Simulation summary

crystal, method, remark, result
IrGe/Ge (111) Schottky contact, r²SCAN with HSE06 band edges, -, electron barrier 0.692 eV; hole barrier -0.0390 eV
rhombohedral Bi2Se3 (0001)/rhombohedral KNdTe2 (0001) heterointerface, r²SCAN+rVV10 with HSE06 band edges, 4f levels left out, valence offset (film less substrate) -1.56 eV; conduction offset (film less substrate) -2.93 eV